Calculated properties

With r²SCAN, we obtain for ScNi9Ge2 [P4/mmm] a net moment of 0.08 μB/atom. With r2SCAN+U, we obtain for Br6Co7O12Te4 [C2/c] a net moment of 0.10 μB/atom. With r²SCAN, we obtain for Ge2MgMn2Zr [P4mm] a net moment of 0.00 μB/atom. Calculations on FMn4O7 [C2] with r2SCAN+U yield a net moment of 1.08 μB/atom.